At the r2SCAN meta-GGA level, tetragonal CoMn in P4/nmm shows a shear modulus of 86 GPa and a Young's modulus of 212 GPa.